{"compound": "GeBi₂SeTe₃", "system": "freestanding sheet", "method": "PBE", "nearest-neighbor distance averaged over all atoms [Å]": 3.004, "thickness between the outermost atoms [Å]": 11.06, "lattice parameter along the a axis [Å]": 4.279, "average nearest-neighbor distance at the 6-coordinate Bi site [Å]": 3.087}
{"compound": "Zr2AlC", "space_group": "P63/mmc", "system": "on the lattice of Ti2AlC", "method": "r2SCAN", "nearest-neighbor distance averaged over all atoms [Å]": 2.329, "average nearest-neighbor distance at the 3-coordinate Zr site [Å]": 2.178}
{"compound": "MnCrS2Br2", "system": "sheet", "method": "PBEsol", "nearest-neighbor distance averaged over all atoms [Å]": 2.405, "thickness between the outermost atoms [Å]": 5.551, "lattice parameter along the a axis [Å]": 3.461, "length of lattice vector b [Å]": 4.757, "average nearest-neighbor distance at the 6-coordinate Mn site [Å]": 2.419}
{"compound": "InAl₃Sb₄", "space_group": "Pm, No. 6", "system": "keeping the InGa₃Sb₄ lattice", "method": "PBE", "nearest-neighbor distance averaged over all atoms [Å]": 2.711, "average nearest-neighbor distance at the 4-coordinate Al site [Å]": 2.709}